TaCu₂RbTe₄ (Ama2) | r2SCAN+rVV10 | energy of formation: -0.5 eV per atom
ordered Ni₃Ga₀.₅Al₁.₅ (P2₁/m) | r²SCAN | energy of formation: -0.5 eV per atom
SnTmKCl₆ (P312) | r2SCAN+rVV10 | energy of formation: -2.1 eV per atom
AlPtRhHf (I4̄m2) | r²SCAN | energy of formation: -1.1 eV per atom
CaTeO4 (P2/c) | r²SCAN | energy of formation: -1.9 eV per atom
IrCr₄W (F4̄3m) | r²SCAN | energy of formation: 0.2 eV per atom
AgScLa₂ (P4mm) | r²SCAN | energy of formation: -0.1 eV per atom
CuPd₃La₂As₄ (P4̄m2) | r²SCAN | energy of formation: -0.9 eV per atom
Co₂CeGe₂ (I4/mmm) | r²SCAN | energy of formation: -0.5 eV per atom
RhRuBaP₂ (I4̄m2) | r²SCAN | energy of formation: -1.1 eV per atom
CdBrCl₂ (P1̄) | r2SCAN+rVV10 | energy of formation: -1.0 eV per atom
Zn₂CuMn (Fm3̄m) | r²SCAN | energy of formation: -0.1 eV per atom
TaTi₂C₂ (C2/c) | r²SCAN | energy of formation: -0.8 eV per atom
FeNiSe₄ (P2₁/c) | r²SCAN | energy of formation: -0.3 eV per atom
In₂Pt₉Pd (P4/mmm) | r²SCAN | energy of formation: -0.3 eV per atom
NpTlRb₂F₈ (I4̄m2) | r²SCAN | energy of formation: -3.2 eV per atom
arsenic dioxide (AsO₂) (Pc) | r2SCAN+rVV10 | energy of formation: -1.2 eV per atom [observed: As2O4 (phase not stated): formation enthalpy = -734.8 kJ/mol, or -1.269 eV/atom (298 K)]
Cs2TlBi (P21/m) | r2SCAN+rVV10 | energy of formation: -0.4 eV per atom
AgY₃GeS₇ (P6₃) | r²SCAN | energy of formation: -1.6 eV per atom
SrGeP₂ (C2/c) | r²SCAN | energy of formation: -0.7 eV per atom
Zn₉Cu₂La (I4₁/amd) | r²SCAN | energy of formation: -0.3 eV per atom
PuThTe₆ (Amm2) | r2SCAN+rVV10 | energy of formation: -1.0 eV per atom
La2Pd4ZnAs3 (P-4m2) | r²SCAN | energy of formation: -1.0 eV per atom
Ga₃Au₄CuLa₂ (P4̄m2) | r²SCAN | energy of formation: -0.7 eV per atom